Task: estimate the RPBE result for Re3 cluster on Co(0001) (lowest-energy geometry found, no chemical reaction with the support) (remark: the same calculation in r2SCAN+rVV10 missed its lab check).
Answer: per-atom dissociation energy of the supported cluster into isolated adatoms 1.21 eV, energy required to detach a single atom from the cluster onto the bare surface as an isolated adatom 2.11 eV, formation energy per atom relative to the bulk metal 2.00 eV and Eb = (E_slab + n E_atom − E_cluster/slab)/n 5.04 eV

Task: estimate the r2SCAN on HSE06 geometries result for O_i-Si_Hf in ferroelectric orthorhombic hafnium oxide (charge -1, spin 1/2, about C1 symmetry, nucleus: Hf with 7 O at 2.03 to 2.21 Å, 3.42 Å from the atom with the most spin) (remark: this charge is never the stable one; the electron may be partly the host's own).
Answer: Voronoi spin population of the atom 0.004 electrons

Task: estimate the r2SCAN with semicore states result for an O atom (bonded to 1 In and 3 Zn at 1.89 to 2.16 Å) in a-In–Ga–Zn–O with cation ratio In:Ga:Zn = 5:1:6 (defect-free, melt-quenched sample 7) (remark: such values missed their lab check; a learned potential made the glass).
Answer: ¹⁷O QCC (C_Q) -2.74 MHz

Task: estimate the DD-RSH-CAM result for Pd on Ga's site in CuAu-ordered GaAlAs2 (P-4m2) (an ordered alloy) (remark: less sure for a partly filled d or f shell).
Answer: (0/+) charge transition level above the VBM 0.30 eV, donor ionization energy (0/+) 1.72 eV, acceptor ionization energy (-/0) 0.69 eV, (-/0) charge transition level below the CBM 1.32 eV, (2-/-) charge transition level above the VBM 1.42 eV and (2-/-) charge transition level below the CBM 0.59 eV

Task: estimate the PBE0-D3(BJ)//ωB97X-D3(BJ) result for the gas-phase dissociative ionization e⁻ + ZnCl(NMe2) → ZnCl + NMe2⁺ (rearranged) + 2 e⁻ (remark: not checked against measurements).
Answer: reaction threshold energy from thermochemistry at 0 K 8.56 eV

Task: estimate the transition-state theory with Eckart tunneling on CCSD(T)//ωB97X-D3(BJ) result for the formation of RuH(OH)Cl2(CO)2 from RuCl2(CO)2 and H2O by gas-phase oxidative addition (remark: the same calculation in ωB97M-V missed its lab check on rates; may be far slower at low pressure; the pair may be trapped as a complex; its basis overbinds saddles with such heavy atoms, so the barrier is probably too low).
Answer: base-10 logarithm of the limiting high-pressure rate constant k∞ in cm³ molecule⁻¹ s⁻¹ at 100 °C -29.8, base-10 logarithm of the limiting high-pressure rate constant k∞ in cm³ molecule⁻¹ s⁻¹ at 200 °C -26.3, base-10 logarithm of the limiting high-pressure rate constant k∞ in cm³ molecule⁻¹ s⁻¹ at 300 °C -24.0 and base-10 logarithm of the limiting high-pressure rate constant k∞ in cm³ molecule⁻¹ s⁻¹ at 400 °C -22.4

Task: estimate the RPBE on r2SCAN+rVV10 geometries result for a ferroelectric Pca2_1 Hf0.5Zr0.5O2(001) film sandwiched between Ti-terminated TiN(111) electrodes under short-circuit conditions (8 cation planes thick, ordered alloy, rock-salt TiN strained to fit the film, abrupt single-domain model, polarization counted from cubic fluorite, with 1/2 H added for each outermost cation at its top interface, at the bottom electrode) (remark: the same calculation in r2SCAN+rVV10 missed its lab check; includes any change in the interface's bonding).
Answer: ferroelectric modulation of the electron barrier height (polarisation away from minus towards the electrode) 0.53 eV

Task: estimate the RPBE at r2SCAN's lattice result for Li_i-B_Ga in wurtzite gallium nitride (charge +1, Cs symmetry, local vibrational mode: the 2nd highest of 9) (remark: may lie within the host's longitudinal optical band).
Answer: mode frequency (harmonic) 766 1/cm

Task: estimate the LDA result for the planar-constrained layered hexagonal phase of Al0.67Sc0.33N with 4.17% of the cations replaced by Zn and 4.17% of the anions by O (zero pressure, one Al30Sc16Zn2N46O2 SQS) (remark: not checked against measurements).
Answer: cell length a 3.406 Å and lattice parameter c 4.257 Å

Q: What does r2SCAN+rVV10 give for polar orthorhombic (Pca21) ZrO2 with Sc on 12.5% of the cation sites and Mo on 6.25% of the cation sites (stress-free, one quasi-random Zr26Sc4Mo2O64 cell, uniform polarization reversal with the polar and spacer layers swapping roles) (remark: not checked against measurements; the band's highest image may be no saddle; another path to the same state is lower)?
A: The ferroelectric switching barrier is 69.2 meV per formula unit.

Task: estimate the HSE result for an Er-on-In substitution in cubic ordered In0.25Al0.75P (P-43m, #215) (alloy with an ordered atomic arrangement).
Answer: only stable charge state 0.00 e

Q: What does LAK on r2SCAN geometries give for an O atom (bonded to 2 Ga and 1 Zn at 1.81 to 1.99 Å) (the higher in coupling of 2 such) in amorphous Ga-Zn-O with Ga:Zn = 2:1 (defect-free, melt-quenched sample 6) (remark: such values missed their lab check; a learned potential made the glass; the sign means little, as η is near 1)?
A: The ¹⁷O QCC (C_Q) is 4.05 MHz.